First-principles data

r²SCAN run on ordered Hf0.5Zr0.5O2 in Pc, complex of Al on the Zr site and N on the O site, ordered alloy, ground-state structure in each charge state (remark: the supercell may bias an open shell's anisotropy; not checked against measurements) finished: slope of the formation energy with tensile biaxial strain in the (001) plane (charge -1, Fermi level at the valence band top) = 44 meV/%, slope of the formation energy with tensile strain under uniaxial stress along [100] (charge -1, Fermi level at the valence band top) = 7 meV/%
DD-r2SCAN run on beta-Si3N4 in P63/m, Cr on the Si site, energetically preferred configuration in each charge state (remark: the supercell may bias an open shell's anisotropy; not checked against measurements) finished: slope of the formation energy with tensile biaxial strain in the (001) plane (charge -1, Fermi level at the valence band top) = -106 meV/%, slope of the formation energy with tensile strain under uniaxial stress along [100] (charge -1, Fermi level at the valence band top, minimum over orientations) = -56 meV/%, slope of the formation energy with tensile strain under uniaxial stress along [100] (charge -1, Fermi level at the valence band top, maximum over orientations) = -8 meV/%
DD-r2SCAN run on monoclinic Ga2O3, Re on the Ga site, energetically preferred configuration in each charge state (remark: the supercell may bias an open shell's anisotropy; not checked against measurements) finished: slope of the formation energy with tensile biaxial strain in the (001) plane (charge +3, Fermi level at the valence band top) = -52 meV/%, slope of the formation energy with tensile strain under uniaxial stress along [100] (charge +3, Fermi level at the valence band top) = 37 meV/%
HSE06 run on ZnGaInO4 in P2/m, interstitial F atom, cation-ordered structure, lowest-energy configuration for each charge state (remark: the supercell may bias an open shell's anisotropy; not checked against measurements) finished: slope of the formation energy with tensile biaxial strain in the (001) plane (charge 0) = -172 meV/%, slope of the formation energy with tensile strain under uniaxial stress along [100] (charge 0) = -45 meV/%
HSE06 run on A-type La2O3, Ni on the La site, energetically preferred configuration in each charge state (remark: the supercell may bias an open shell's anisotropy; not checked against measurements) finished: slope of the formation energy with tensile biaxial strain in the (001) plane (charge -1, Fermi level at the valence band top) = 101 meV/%, slope of the formation energy with tensile strain under uniaxial stress along [100] (charge -1, Fermi level at the valence band top, minimum over orientations) = 4 meV/%, slope of the formation energy with tensile strain under uniaxial stress along [100] (charge -1, Fermi level at the valence band top, maximum over orientations) = 34 meV/%
DD-r2SCAN run on bixbyite In2O3, complex of Al on the In site and N on the O site, energetically preferred configuration in each charge state (remark: the supercell may bias an open shell's anisotropy; not checked against measurements) finished: slope of the formation energy with tensile biaxial strain in the (001) plane (charge +2, Fermi level at the valence band top, minimum over orientations) = -40 meV/%, slope of the formation energy with tensile biaxial strain in the (001) plane (charge +2, Fermi level at the valence band top, maximum over orientations) = 139 meV/%, slope of the formation energy with tensile strain under uniaxial stress along [110] (charge +2, Fermi level at the valence band top, minimum over orientations) = -58 meV/%, slope of the formation energy with tensile strain under uniaxial stress along [110] (charge +2, Fermi level at the valence band top, maximum over orientations) = 71 meV/%
r²SCAN run on monoclinic HfO2 in P21/c, complex of an O vacancy and an interstitial H atom, energetically preferred configuration in each charge state (remark: the supercell may bias an open shell's anisotropy; not checked against measurements) finished: slope of the formation energy with tensile biaxial strain in the (001) plane (charge -2, Fermi level at the valence band top) = -134 meV/%, slope of the formation energy with tensile strain under uniaxial stress along [100] (charge -2, Fermi level at the valence band top) = -115 meV/%
DD-r2SCAN run on baddeleyite (ZrO2), N on the O site, energetically preferred configuration in each charge state (remark: the supercell may bias an open shell's anisotropy; not checked against measurements) finished: slope of the formation energy with tensile biaxial strain in the (001) plane (charge +2, Fermi level at the valence band top) = -14 meV/%, slope of the formation energy with tensile strain under uniaxial stress along [100] (charge +2, Fermi level at the valence band top) = 15 meV/%
DD-r2SCAN run on bixbyite Sc2O3, N on the O site, energetically preferred configuration in each charge state (remark: the supercell may bias an open shell's anisotropy; not checked against measurements) finished: slope of the formation energy with tensile biaxial strain in the (001) plane (charge +2, Fermi level at the valence band top, minimum over orientations) = -138 meV/%, slope of the formation energy with tensile biaxial strain in the (001) plane (charge +2, Fermi level at the valence band top, maximum over orientations) = 54 meV/%, slope of the formation energy with tensile strain under uniaxial stress along [110] (charge +2, Fermi level at the valence band top, minimum over orientations) = -67 meV/%, slope of the formation energy with tensile strain under uniaxial stress along [110] (charge +2, Fermi level at the valence band top, maximum over orientations) = 57 meV/%
HSE06 run on Cu2O in Pn-3m, Cl on O's site next to interstitial H, in its lowest form at each charge (remark: the supercell may bias an open shell's anisotropy; not checked against measurements) finished: slope of the formation energy with tensile biaxial strain in the (001) plane (charge +1, Fermi level at the valence band top, minimum over orientations) = -37 meV/%, slope of the formation energy with tensile biaxial strain in the (001) plane (charge +1, Fermi level at the valence band top, maximum over orientations) = -1 meV/%, slope of the formation energy with tensile strain under uniaxial stress along [110] (charge +1, Fermi level at the valence band top, minimum over orientations) = -40 meV/%, slope of the formation energy with tensile strain under uniaxial stress along [110] (charge +1, Fermi level at the valence band top, maximum over orientations) = 17 meV/%
DD-r2SCAN run on sinoite (Si2N2O), Cr on the Si site, energetically preferred configuration in each charge state (remark: the supercell may bias an open shell's anisotropy; not checked against measurements) finished: slope of the formation energy with tensile biaxial strain in the (001) plane (charge 0) = -103 meV/%, slope of the formation energy with tensile strain under uniaxial stress along [100] (charge 0) = -61 meV/%
HSE06 run on rutile GeO2 in P42/mnm, Ag on the Ge site, energetically preferred configuration in each charge state (remark: the supercell may bias an open shell's anisotropy; not checked against measurements) finished: slope of the formation energy with tensile biaxial strain in the (001) plane (charge 0) = -165 meV/%, slope of the formation energy with tensile strain under uniaxial stress along [100] (charge 0) = -45 meV/%
DD-r2SCAN run on α-Al2O3 in R-3c, Cr on Al's site, in its lowest form at each charge (remark: the supercell may bias an open shell's anisotropy; not checked against measurements) finished: slope of the formation energy with tensile biaxial strain in the (001) plane (charge -1, Fermi level at the valence band top) = -317 meV/%, slope of the formation energy with tensile strain under uniaxial stress along [100] (charge -1, Fermi level at the valence band top, minimum over orientations) = -136 meV/%, slope of the formation energy with tensile strain under uniaxial stress along [100] (charge -1, Fermi level at the valence band top, maximum over orientations) = -90 meV/%
HSE06 run on HfSiO4 in I41/amd, Mn on the Hf site, energetically preferred configuration in each charge state (remark: the supercell may bias an open shell's anisotropy; not checked against measurements) finished: slope of the formation energy with tensile biaxial strain in the (001) plane (charge 0) = 232 meV/%, slope of the formation energy with tensile strain under uniaxial stress along [100] (charge 0, minimum over orientations) = 109 meV/%, slope of the formation energy with tensile strain under uniaxial stress along [100] (charge 0, maximum over orientations) = 112 meV/%
DD-r2SCAN run on MgO, complex of F on the O site and N on the O site, energetically preferred configuration in each charge state (remark: the pair may not be bound; the supercell may bias an open shell's anisotropy; not checked against measurements) finished: slope of the formation energy with tensile biaxial strain in the (001) plane (charge +2, Fermi level at the valence band top, minimum over orientations) = -127 meV/%, slope of the formation energy with tensile biaxial strain in the (001) plane (charge +2, Fermi level at the valence band top, maximum over orientations) = -105 meV/%, slope of the formation energy with tensile strain under uniaxial stress along [110] (charge +2, Fermi level at the valence band top, minimum over orientations) = -77 meV/%, slope of the formation energy with tensile strain under uniaxial stress along [110] (charge +2, Fermi level at the valence band top, maximum over orientations) = -22 meV/%
HSEsol run on cubic Y2O3 in Ia-3, Ni on Y's site, in its lowest form at each charge (remark: the supercell may bias an open shell's anisotropy; not checked against measurements) finished: slope of the formation energy with tensile biaxial strain in the (001) plane (charge 0, minimum over orientations) = 89 meV/%, slope of the formation energy with tensile biaxial strain in the (001) plane (charge 0, maximum over orientations) = 162 meV/%, slope of the formation energy with tensile strain under uniaxial stress along [110] (charge 0, minimum over orientations) = 15 meV/%, slope of the formation energy with tensile strain under uniaxial stress along [110] (charge 0, maximum over orientations) = 116 meV/%
DD-r2SCAN run on α-quartz SiO2 in P3221, complex of N on the O site and an interstitial Cu atom, energetically preferred configuration in each charge state (remark: the supercell may bias an open shell's anisotropy; not checked against measurements) finished: slope of the formation energy with tensile biaxial strain in the (001) plane (charge +2, Fermi level at the valence band top) = -31 meV/%, slope of the formation energy with tensile strain under uniaxial stress along [100] (charge +2, Fermi level at the valence band top, minimum over orientations) = -33 meV/%, slope of the formation energy with tensile strain under uniaxial stress along [100] (charge +2, Fermi level at the valence band top, maximum over orientations) = 7 meV/%
HSE06 run on CaF2 in Fm-3m, vacancy of F, in its lowest form at each charge (remark: the supercell may bias an open shell's anisotropy; not checked against measurements) finished: slope of the formation energy with tensile biaxial strain in the (001) plane (charge 0) = -9 meV/%, slope of the formation energy with tensile strain under uniaxial stress along [110] (charge 0) = -2 meV/%
HSE06 run on rutile SnO2 in P42/mnm, Si on the Sn site, energetically preferred configuration in each charge state (remark: the supercell may bias an open shell's anisotropy; not checked against measurements) finished: slope of the formation energy with tensile biaxial strain in the (001) plane (charge +1, Fermi level at the valence band top) = 125 meV/%, slope of the formation energy with tensile strain under uniaxial stress along [100] (charge +1, Fermi level at the valence band top) = 26 meV/%
r²SCAN run on diamond cubic Si in Fd-3m, Te on Si's site next to interstitial F, in its lowest form at each charge (remark: unreliable, as a carrier is only weakly bound) finished: slope of the formation energy with tensile biaxial strain in the (001) plane (charge 0) = -156 meV/%, slope of the formation energy with tensile strain under uniaxial stress along [110] (charge 0, minimum over orientations) = -86 meV/%, slope of the formation energy with tensile strain under uniaxial stress along [110] (charge 0, maximum over orientations) = -60 meV/%